DFT (r2SCAN) run on orthorhombic Sc3Ir in Pnma, elements: metals finished: E_form of the lowest-energy stoichiometric antisite pair = 2.69 eV
DFT (r2SCAN) run on tetragonal Na14Tl in P4_2/mnm (remark: the magnetic order is undecided) finished: net spin moment = 0.01 μB per atom
DFT (r2SCAN) run on monoclinic LiZr2Sn3TaO13 in P2_1 finished: hole self-trapping energy = 0.79 eV, STH level depth = 1.99 eV
DFT (r2SCAN) run on orthorhombic LiPt2Cu3(113) slab in Pmmm (remark: on (113), with the saddle 0.09 eV below the gas) finished: r²SCAN barrier height Eb for dissociative chemisorption of gaseous H2O = 0.00 eV